According to r²SCAN on HSE06 geometries, substitutional Cu in Ge (at the measured lattice, charge 0, spin 1/2, about Cs symmetry, nucleus: Ge with 4 Ge at 2.45 to 2.46 Å, 6.17 Å from the atom with the most spin, mean of 2 alike) (remark: probably depends on the cell's size; sensitive to the k-mesh) has a spin-up minus spin-down electron count in the atom's Voronoi cell of 0.029 electrons.

At the DFT-HSE06 level, Au on Si's site next to interstitial vanadium (V, which isn't a vacancy) in diamond cubic Si (Fd-3m) (charge +1, spin 1/2, about C2v symmetry, nucleus: Si with 3 Si at 2.33 to 2.36 Å and 1 Au at 2.40 Å, 4.65 Å from the atom with the most spin, mean of 2 alike) (remark: the ground state is unsure; may be spin-contaminated) shows a spin-up minus spin-down electron count in the atom's Voronoi cell of -0.191 electrons, a site-projected net spin of s character (PAW sphere) of -0.011 electrons, a net p-electron spin within the atom's projector augmented-wave sphere of -0.070 electrons and an integrated d spin density inside the atomic PAW sphere of -0.004 electrons.

At the DFT-HSE06 level, a substitutional Ti impurity at the Hf site complexed with a substitutional Al impurity at the Zr site in ordered Hf0.5Zr0.5O2 (Pc) (polar orthorhombic phase, Hf and Zr in alternate (001) planes, charge 0, spin 1/2, about C1 symmetry, nucleus: Zr with 7 O at 2.03 to 2.30 Å, 3.69 Å from the atom with the most spin) (remark: a lower, rearranged state exists) shows a spin-up minus spin-down electron count in the atom's Voronoi cell of -0.001 electrons and an integrated d spin density inside the atomic PAW sphere of -0.001 electrons.

At the r²SCAN on HSE06 geometries level, S on C's site next to vanadium (V, which isn't a vacancy) on Si's site in 4H-SiC (P63mc) (4H polytype, charge +2, spin 1/2, on the quasi-cubic site of C and the quasi-cubic site of Si, about Cs symmetry, nucleus: Si with 4 C at 1.87 to 1.90 Å, 3.19 Å from the atom with the most spin, mean of 2 alike) shows a spin-up minus spin-down electron count in the atom's Voronoi cell of 0.003 electrons.

According to r²SCAN on HSE06 geometries, a substitutional Ti impurity at the Hf site complexed with a substitutional S impurity at the O site in monoclinic HfO2 (charge -2, spin 1, on the O site with 3 Hf at a mean 2.08 Å, about C1 symmetry, nucleus: Hf with 6 O at 2.05 to 2.32 Å and 1 S at 2.36 Å, 4.42 Å from the atom with the most spin) has a spin-up minus spin-down electron count in the atom's Voronoi cell of 0.021 electrons.

At the r²SCAN on HSE06 geometries level, a P antisite on the In site complexed with a substitutional Mg impurity at the In site in In1 P1 (charge 0, spin 1/2, about C1 symmetry, nucleus: P with 3 P at 2.23 to 2.27 Å, part of the defect, 2.64 Å from the atom with the most spin) shows a spin-up minus spin-down electron count in the atom's Voronoi cell of 0.175 electrons.

According to r²SCAN on HSE06 geometries, a substitutional Ga impurity at the Al site complexed with a substitutional C impurity at the Al site in α-Al2O3 (charge 0, spin 1/2, about C1 symmetry, nucleus: Ga with 6 O at 1.79 to 2.23 Å, part of the defect, 3.18 Å from the atom with the most spin) (remark: this charge is never the stable one) has a spin-up minus spin-down electron count in the atom's Voronoi cell of 0.010 electrons.

At the PBEsol on HSE06 geometries level, a substitutional Ta impurity at the Sn site complexed with a substitutional Al impurity at the Sn site in rutile SnO2 (charge +1, spin 1/2, about Cs symmetry, nucleus: Ta with 6 O at 1.92 to 2.06 Å, part of the defect, 4.7 Å from the atom with the most spin) shows a spin-up minus spin-down electron count in the atom's Voronoi cell of -0.001 electrons.